Calculated properties

W in No. 229, B interstitial at the 1/2⟨111⟩ screw dislocation, Burgers vector b = 1/2⟨111⟩, ξ = ⟨111⟩, linear defect density of 1 per 8.2 Å | r2SCAN on PBEsol geometries (remark: this method missed its lab check) | binding energy to the dislocation (positive if they attract): 2.12 eV
CCC(C)CCHC(C)O* dissociation into CCC(C)CCHCO* and C* on Ru(10-11) | rev-vdW-DF2 (remark: not checked against measurements) | reaction energy (each species adsorbed separately): -0.65 eV
amorphous oxide of In and Zn in the atomic ratio 1:3, O atom (of those within 4 Å) whose 1s level changes most at an O vacancy holding one H (charge +1) | LAK ΔSCF on r2SCAN geometries (remark: not checked against measurements; a learned potential made the glass; some sites aren't minima in HSE06; some sites include a lasting rearrangement of the glass) | scatter (1σ) of the core-level O 1s binding-energy shift (over 12 sites): 0.36 eV
the gas-phase ligand exchange NbCl5 + Si2H6 → NbHCl4 + SiH3SiH2Cl | PW6B95-D3(BJ)//ωB97X-D3(BJ) (remark: not checked against measurements) | activation enthalpy at 298 K (from separated reactants, singlet path): 60.2 kJ/mol